compound, symmetry, case, functional, surface energy [J/m2]
MgZn4Se5, P3m1, (11-20) surface, r2SCAN, 0.38